| Crystal | System | Method | Remark | log10 of the uptake selectivity for Mo(110) over Si3N4 (ratio of rates) at 150 °C |
|---|---|---|---|---|
| bare Mo(110) against amorphous Si3N4 having 4.3 NH2 and 4.3 NH sites per nm² | initial uptake of Mo(CO)6 after the inhibitor butylamine (100 Pa; a layer with a one-molecule gap in each cell wherever it stays), p_precursor = 10 Pa | transition-state theory on optB88-vdW//r²SCAN+rVV10 (no better than guessing on published processes) | r2SCAN+rVV10 missed its lab check on sticking probabilities; first steps on ideal surfaces, not a film's selectivity; one patch of a glass that a learned potential made; the slab has a lower form; this approach missed its lab check on selectivity; uptake on Si3N4 may be too low | -10.0 |